Calculated properties

Sc-doped polar orthorhombic ZrO₂ (Pca2₁) with Sc on 12.5% of cation sites and charge-compensating vacancies on 3.12% of O sites, (001) film, -2% epitaxial strain, one Zr₂₈Sc₄O₆₂ SQS supercell by r²SCAN+rVV10 (remark: not checked against measurements; the polar phase is strongly distorted; linear only in small fields) -> mean static dielectric constant at fixed strain 35.9, static relative permittivity εr along the film normal at constant strain 60.3, static relative permittivity εr along the long axis a at constant strain 21.3, ε22(0), electronic plus ionic, at fixed strain 26.3, polar-axis (c) static dielectric constant, strain-clamped 60.3
hydroxylated β-Ga2O3(010), with 5.8 terminal OH and 5.8 bridging OH per nm², reaction OH* + NH3 → NH2* + H2O (surface group's replacement), 1.37 nm² cell by ωB97M-V//r²SCAN+rVV10 (remark: not checked against measurements; the barrier may be largely the molecule's release from another site) -> energy barrier measured from the adsorbed state 1.19 eV, ETS relative to separated reactants 0.05 eV, barrier for the back reaction of the adsorbed products 0.28 eV, ΔE‡_overall, largest rise from any state to a subsequent one, desorption step included 1.47 eV
reaction Ni(CH2CHCH2)(Cp)* → Ni(CH2CHCH)(Cp)* + H* on Ni-terminated δ-Ni2Si(100) (axes b < a < c) by harmonic transition-state theory on RPBE//rev-vdW-DF2 (remark: an adsorbate's ring lies on the surface, and has nearly left its metal) -> log10 k_fwd (s⁻¹) at 200 °C 8.6, log10 k_fwd (s⁻¹) at 300 °C 9.3, log10 k_fwd (s⁻¹) at 400 °C 9.8, log10 of the backward rate constant in site⁻¹ s⁻¹ at 300 °C and unit coverages 10.2
zero-bias junction of FE Hf₀.₅Zr₀.₅O₂(001) (Pca2_1) with Ti-terminated TiN(111) on both sides, 8 cation planes thick, ordered alloy, rock-salt TiN strained to fit the film, abrupt single-domain model, polarization counted from cubic fluorite, with W in place of all the outermost cations and 1 O added for each outermost cation at its top interface by r²SCAN+rVV10 (remark: not checked against measurements; sensitive to spin) -> up-minus-down polarization difference in n-type SBH, averaged over both electrodes 0.38 eV
amorphous SiO_x network with stoichiometry x = 1.5 (represented by Si₄₄O₆₆), reaction Si-O + H2 → Si-H + H-O of one molecule with one Si-O bond, at one 1.65 Å bond picked for a low product, with the attacked Si bonded to 2 O and 2 Si, and the leaving O to 2 Si at an angle of 153° to the bond, before the molecule comes by r²SCAN+rVV10 (remark: the glass is a bond-switching model) -> net Bader charge of the silicon atom under attack 1.64 e, Bader effective charge of the departing O atom -1.64 e
near-interface W vacancy in the amorphous HfO₂/monolayer WSe₂ stack, 3.2 Å into monolayer WSe₂ from interface 1, site bonded to 6 Se by HSE06+D3(BJ) (remark: one site in one model; the carrier is trapped on other atoms nearby; not converged with the cell's size; a broken-symmetry spin state; this method missed its lab check; includes rebonding) -> mass-weighted distortion ΔQ (-2/-4) 12.1 amu^½ Å
amorphous In-Ga oxide (In:Ga = 1:2), In atom (bonded to 5 O; 3.35 Å from the defect) at an O vacancy (charge 0; the missing O was bonded to 2 Ga; nearest metals Ga at 1.6 Å, Ga at 1.7 Å, Ga at 2.6 Å, In at 3.3 Å and In at 3.5 Å) by r²SCAN (remark: not checked against measurements; a learned potential made the glass; with the core hole its sign may differ) -> initial-state ΔBE(In 1s) vs. the In mean in the defect-free film 0.33 eV, In 1s binding energy shift in the initial-state approximation, relative to the same atom without the defect -0.08 eV
p(2×2) asymmetric-dimer reconstruction of clean Ge(100), surface Ge atom (bonded to 3 Ge, and to N of the adsorbate; 0.5 Å below the adsorbate-free surface's top heavy atom; one of 2 alike) beside the adsorbed product of the step Zr(NMe2)4 → Zr(NMe2)3* + NMe2*, areal coverage of 0.78 per square nanometer by r²SCAN ΔSCF on r²SCAN+rVV10 geometries (remark: its lab check passed, but had no case like this; a 3p hole stands in for the 3d one; the product may have lower forms) -> binding energy Eb of the germanium 3d5/2 level with respect to the vacuum level of the surface without adsorbates (calibrated to one measured line) 33.93 eV, ΔBE(Ge 3d5/2) vs. the substrate peak 0.13 eV, Ge 3d5/2 XPS shift due to initial-state effects, measured from the substrate's own peak -0.07 eV, final-state term of ΔEB(Ge 3d5/2) relative to the substrate peak 0.20 eV